Computed values

formula, space group, case, method, remark, result
intermediate in the aqueous cleavage of the Si-Si bond of SiH-Si across the dimer of a nine-atom cage cut from Si(100) and capped with H (a cluster model of silicon) by water, -, "3 further explicit waters, in pure water, direct path with no adduct; at this point: with the bond broken and a new group on the center", B3LYP-D4/C-PCM, -, Si–Si(leaving group) distance 4.004 Å; length of the new Si-O bond 1.688 Å; ∠(new ligand–central atom–leaving group) 50 °
amorphous InGaZnO4 of low density (5.24 g/cm³), -, "In atom (bonded to 4 O; 3.07 Å from the defect) at interstitial H (charge +1; as a hydroxyl; nearest metals Ga at 2.5 Å, Ga at 2.6 Å, Zn at 2.6 Å, In at 2.7 Å and Ga at 2.9 Å)", HSE06 on r2SCAN geometries, "such values missed their lab check, which had only other elements; a learned potential made the glass", ¹¹⁵In NQCC (C_Q) 302 MHz
interstitial Sc in amorphous InGaZnO4, -, "net charge +3, Fermi energy at midgap, cell average over ground-state sites", DD-PBE0 on r2SCAN geometries, not checked against measurements; a learned potential made the glass, solution energy referenced to the isolated Sc atom -12.31 eV
removal of one neutral CF3 fragment from the free SiH(CF3)⁻ ion to leave SiH⁻, -, -, ωB97M-V//ωB97X-D3(BJ), not checked against measurements, energy of dissociation at 0 K 3.66 eV
Mg2Rh, I4/mmm, -, r²SCAN, -, unit-cell edge length a 3.184 Å; cell length c 9.988 Å
the gas-phase dissociative ionization e⁻ + TiH4 → TiH3 + H⁺ + 2 e⁻, -, -, B2GP-PLYP-D3(BJ)//ωB97X-D3(BJ), not checked against measurements, thermodynamic threshold energy at 0 K 15.84 eV
Al, Fm-3m, under [111] uniaxial tensile stress, r²SCAN, -, relative change in volume ΔV/V0 under 1% tensile strain 0.5 %; relative change in volume ΔV/V0 under 2.5% tensile strain 1.2 %; relative change in volume ΔV/V0 under 5% tensile strain 2.5 %; relative change in volume ΔV/V0 under 7.5% tensile strain 4.1 %; relative change in volume ΔV/V0 under 10% tensile strain 5.7 %; relative change in volume ΔV/V0 under 12.5% tensile strain 7.5 %
gas-phase reaction CH3CH2OH + Si(CH3)(OSiH3)3 → CH4 + Si(OSiH3)3(OCH2CH3), -, second reactant: a molecular model of a methyl; surface modeled: a low-k organosilicate, transition-state theory with Eckart tunneling on ωB97M-V//ωB97X-D3(BJ), not checked against measurements, common logarithm of the limiting high-pressure reaction probability per collision at 100 °C -29.1; common logarithm of the limiting high-pressure reaction probability per collision at 200 °C -24.5; common logarithm of the limiting high-pressure reaction probability per collision at 300 °C -21.4; common logarithm of the limiting high-pressure reaction probability per collision at 400 °C -19.2